According to revTPSS, ordered Zr2Se0.5S0.5 in P-6m2, #187 (remark: doubtful: the average over energy may be far from the value at the Fermi level itself, and can even change the other way) has an electronic DOS in a window of about ±0.2 eV centered on the Fermi energy of 0.523 states/eV per atom.

According to PET-OMAD-S (machine-learned potential), Y2O2Te in I4/mmm, #139 (+1.6% biaxial strain in the (110) plane) has a cell volume per atom of 18.8 Å3/atom.

At the r2SCAN level, CaZn2GaAl in F222, #22 (remark: doubtful: the k-mesh, or the interpolation on it, may be too coarse) shows a unit-cell parameter a of 5.752 angstrom and a cell parameter along the b axis of 5.781 angstrom.

At the HSE03 level, Ni2CuIn in P4/mmm, #123 (remark: without LO-TO splitting) shows a highest optical phonon frequency at Γ of 235 cm⁻¹.

According to PBEsol, KLiZnS2 in I-4m2 has a cell volume per atom of 19.8 Å3/atom.

In experiments on unstrained YCuO2 (phase not stated), the optical gap is 3.5 eV. According to DD-r2SCANH+SOC, 2H-YCuO2 in P63/mmc (+3.6% shear strain between [11-20] and [1-100]) has a computed band gap of 4.47 eV.

According to HSE06, ordered AgIn0.5Ga0.5 in P4/mmm, #123 (remark: doubtful) has a mean magnitude of the group velocity on the Fermi surface of 12.16 10⁵ m/s.

At the r2SCAN level, HfPt3Zr4N2 in Fmmm, #69 shows an E_f of -0.55 eV per atom.

According to HSE06, Y2SbSe in R-3m, #166 has a cell volume per atom of 26.6 Å3/atom.

At the HSE06 level, ScZr3Sn2 in P-4m2, #115 shows a computed band gap of 0.00 eV.

At the r2SCAN level, Zn5GaSn in P4/mmm, #123 shows a computed band gap of 0.00 eV.

At the SevenNet-l3i5 (machine-learned potential) level, Cd2OS in P3m1 (at 1.5 GPa) (remark: without LO-TO splitting) shows a highest optical phonon frequency at Γ of 383 cm⁻¹.

At the PET-OMat-S (machine-learned potential) level, LaRu2P2 in Fmmm, #69 shows a highest Gamma-point phonon wavenumber of the calculated cell of 381.3 cm⁻¹.

According to mBJ, ilmenite NiTiO3 (remark: not the ground state) has a computed band gap of 3.37 eV.

According to LDA, NaScAg2Cl6 in R3, #146 has an E_f of -1.57 eV per atom.

According to LDA (VWN), AgSn in Pmma has a computed band gap of 0.00 eV.

At the vdW-DF2 level, PbSnSSe in C2/m, #12 shows an E_f of -0.61 eV per atom.

According to rVV10, Au2BrI in P-421m (at 1 GPa) (remark: without LO-TO splitting) has a highest optical phonon frequency at Γ of 217 cm⁻¹.

At the PET-OMAD-S (machine-learned potential) level, K2SnSe3 in P-1 (-1% biaxial strain in the (001) plane) shows a strain energy Es of 0.439 meV/atom and an average in-plane stress (σxx + σyy)/2 (tensile > 0) of -0.215 GPa.

At the HISS level, BaSrCa2P2O in I4mm, #107 (+1% uniaxial strain along [001]) shows a min. optical phonon freq. at Γ (imag. as negative) of 84.11 cm⁻¹.

According to r2SCAN, Mo2CuAl in P4/mmm, #123 has a density of 8.153 g/cm^3, a mean nearest-neighbor separation of 2.610 angstrom, a unit-cell parameter a of 3.692 angstrom, a lattice constant c of 4.221 angstrom and an avg. NN distance at the Mo site (12 neighbors) of 2.739 angstrom.

At the PBEsol level, beta′-MoO3 (+2% biaxial strain in the (001) plane) shows a min. optical phonon freq. at Γ (imag. as negative) of 31.78 cm⁻¹.

At the r2SCAN level, K2LaAgI6 in P-3m1 shows an electron effective mass of 1.53 m0.

At the SCAN+rVV10 level, ordered Al0.75Ga0.25O in P1, #1 (+2.4% uniaxial strain along [001]) shows a cell volume per atom of 14.8 Å3/atom.

At the r2SCAN level, BeZn3SeTe3 in R3m, #160 shows a min. optical phonon freq. at Γ (imag. as negative) of 37.90 cm⁻¹, a direction-averaged optical dielectric constant of 7.275 and a mean long-wavelength refractive index of 2.697.

At the r2SCAN level, CsLiZnO2 in I-4m2 shows an electron effective mass of 0.35 m0.

According to HSE06, ordered Sr2AsCl0.5Br0.5 in P2/m, #10 (+2% biaxial strain in the (100) plane, other dimensions held) has a computed band gap of 2.03 eV.

At the PBEsol level, Zn6TiO8 in Fm-3m, #225 (-0.75% uniaxial strain along [111]) shows a static relative permittivity of 29.8.

According to PBEsol, MgZn2In2Se6 in P1, #1 (+2% biaxial strain in the (100) plane) (remark: without LO-TO splitting) has a highest optical phonon frequency at Γ of 305 cm⁻¹.

At the DD-r2SCANH level, HfZrTiS6 in Cm, #8 shows a computed band gap of 1.30 eV.

According to r2SCAN, AgInSe2 in R-3m, #166 (+1.5% biaxial strain in the (11-20) plane) has a min. optical phonon freq. at Γ (imag. as negative) of 30.54 cm⁻¹.

According to PBEsol+D3, ordered Zn0.75Cd0.25S in Amm2, #38 (remark: without LO-TO splitting) has a highest optical phonon frequency at Γ of 364 cm⁻¹.